r2SCAN gives tetragonal ScGe2TaO8 in I-4m2 (remark: without LO-TO splitting) a highest phonon wavenumber at q = 0 (without LO–TO splitting) of 938 1/cm.
r2SCAN gives K2Mg(SeO3)2 in R-3m (remark: without LO-TO splitting) a highest phonon wavenumber at q = 0 (without LO–TO splitting) of 825 1/cm.
r²SCAN+U gives triclinic Co2P2O7 in P-1 (remark: has imaginary modes; without LO-TO splitting) a highest phonon wavenumber at q = 0 (without LO–TO splitting) of 1136 1/cm.
r²SCAN+U gives bilayer nickelate La3Ni2O6 (remark: without LO-TO splitting) a highest phonon wavenumber at q = 0 (without LO–TO splitting) of 493 1/cm.
r²SCAN+rVV10 predicts that monoclinic Zn4(P2S6)3 in C2/m (remark: without LO-TO splitting) has a highest phonon wavenumber at q = 0 (without LO–TO splitting) of 638 1/cm.
r²SCAN+rVV10 predicts that orthorhombic HgZnSe2 in Pna2_1 (remark: without LO-TO splitting) has a highest phonon wavenumber at q = 0 (without LO–TO splitting) of 221 1/cm.
r²SCAN+rVV10 predicts that Ba2CuAsO in P21/m (remark: without LO-TO splitting) has a highest phonon wavenumber at q = 0 (without LO–TO splitting) of 390 1/cm.
r²SCAN+rVV10 predicts that monoclinic C8H14O12Sr2 in P2_1/c (remark: without LO-TO splitting) has a highest phonon wavenumber at q = 0 (without LO–TO splitting) of 3635 1/cm.
r²SCAN+rVV10 predicts that trigonal MgBr2 in P-3m1 (remark: without LO-TO splitting) has a highest phonon wavenumber at q = 0 (without LO–TO splitting) of 304 1/cm.
r²SCAN+U gives orthorhombic Na4CoAuO5 in Cmcm (remark: has imaginary modes; without LO-TO splitting) a highest phonon wavenumber at q = 0 (without LO–TO splitting) of 727 1/cm.
r2SCAN predicts that monoclinic La2PdPtO6 in C2/m (remark: has imaginary modes; without LO-TO splitting) has a highest phonon wavenumber at q = 0 (without LO–TO splitting) of 653 1/cm.
r²SCAN+rVV10 predicts that hexagonal CaHfSe3 in P6_3/mmc (remark: has imaginary modes; without LO-TO splitting) has a highest phonon wavenumber at q = 0 (without LO–TO splitting) of 257 1/cm.
r²SCAN+rVV10 predicts that orthorhombic SnSO4 in Pnma (remark: without LO-TO splitting) has a highest phonon wavenumber at q = 0 (without LO–TO splitting) of 1241 1/cm.
r2SCAN predicts that Y3WB7 in Cmcm (remark: has imaginary modes; without LO-TO splitting) has a highest phonon wavenumber at q = 0 (without LO–TO splitting) of 766 1/cm.
r²SCAN+U gives orthorhombic MgFe2F6 in Pnnm (remark: has imaginary modes; without LO-TO splitting) a highest phonon wavenumber at q = 0 (without LO–TO splitting) of 519 1/cm.
r2SCAN gives orthorhombic OsB2 (remark: without LO-TO splitting) a highest phonon wavenumber at q = 0 (without LO–TO splitting) of 858 1/cm.